Calculated properties

Compound  Symmetry  System  Functional  Remark  Result
beta-MgPd₃  -  (110) single crystal, transport along [001], fully diffuse surface scattering (p = 0)  r2SCAN + a Boltzmann size-effect model  not checked against measurements; its bulk resistivity comes from a calculation that missed its lab check  square-wire resistivity at 295 K (5 nm wide) 27.0 μΩ cm; square-wire resistivity at 295 K (10 nm wide) 18.2 μΩ cm; square-wire resistivity at 295 K (20 nm wide) 13.3 μΩ cm
PtPb  P6₃/mmc  Fuchs–Sondheimer p = 0, no grain-boundary scattering, averaged over orientations  r2SCAN + a Boltzmann size-effect model  not checked against measurements; its bulk resistivity comes from a calculation that missed its lab check  square-wire resistivity at 295 K (5 nm wide) 42.2 μΩ cm; square-wire resistivity at 295 K (10 nm wide) 29.9 μΩ cm; square-wire resistivity at 295 K (20 nm wide) 23.8 μΩ cm; square-wire resistivity at 295 K (50 nm wide) 20.3 μΩ cm
CrB-type CaSi  -  (110) single crystal, transport along [001], fully diffuse surface scattering (p = 0)  r2SCAN + a Boltzmann size-effect model  not checked against measurements; its bulk resistivity comes from a calculation that missed its lab check  square-wire resistivity at 295 K (5 nm wide) 52.2 μΩ cm; square-wire resistivity at 295 K (10 nm wide) 38.3 μΩ cm; square-wire resistivity at 295 K (20 nm wide) 31.0 μΩ cm
YRu2Si2  I4/mmm  averaged over orientations, single crystal with fully diffuse surfaces  PBEsol + a Boltzmann size-effect model  not checked against measurements; its bulk resistivity comes from a calculation that missed its lab check  square-wire resistivity at 295 K (5 nm wide) 41.7 μΩ cm; square-wire resistivity at 295 K (10 nm wide) 28.5 μΩ cm; square-wire resistivity at 295 K (20 nm wide) 21.8 μΩ cm; square-wire resistivity at 295 K (50 nm wide) 18.0 μΩ cm
YAu₂  I4/mmm  (100)-oriented single crystal, current in the (100) plane at 90° to [010], completely diffuse boundary scattering at the surfaces  r2SCAN + a Boltzmann size-effect model  not checked against measurements; its bulk resistivity comes from a calculation that missed its lab check  square-wire resistivity at 295 K (5 nm wide) 30.6 μΩ cm; square-wire resistivity at 295 K (10 nm wide) 20.2 μΩ cm; square-wire resistivity at 295 K (20 nm wide) 14.6 μΩ cm
Zr₂Si  I4/mcm  (100) single crystal, transport along [001], fully diffuse surface scattering (p = 0)  r2SCAN + a Boltzmann size-effect model  not checked against measurements; its bulk resistivity comes from a calculation that missed its lab check  square-wire resistivity at 295 K (5 nm wide) 23.8 μΩ cm; square-wire resistivity at 295 K (10 nm wide) 17.9 μΩ cm; square-wire resistivity at 295 K (20 nm wide) 14.7 μΩ cm
NiZnSb  F-43m  (111) top surface, current along [10-1], single crystal with fully diffuse surfaces  r2SCAN + a Boltzmann size-effect model  not checked against measurements; its bulk resistivity comes from a calculation that missed its lab check  square-wire resistivity at 295 K (5 nm wide) 29.6 μΩ cm; square-wire resistivity at 295 K (10 nm wide) 18.4 μΩ cm; square-wire resistivity at 295 K (20 nm wide) 12.8 μΩ cm
D022 Al₃Ti  -  (101) surface orientation, in-plane transport direction orthogonal to [010], no grain boundaries, purely diffuse surface scattering, D0_22-ordered tetragonal phase  r2SCAN + a Boltzmann size-effect model  not checked against measurements; its bulk resistivity comes from a calculation that missed its lab check  square-wire resistivity at 295 K (5 nm wide) 39.8 μΩ cm; square-wire resistivity at 295 K (10 nm wide) 24.7 μΩ cm; square-wire resistivity at 295 K (20 nm wide) 17.1 μΩ cm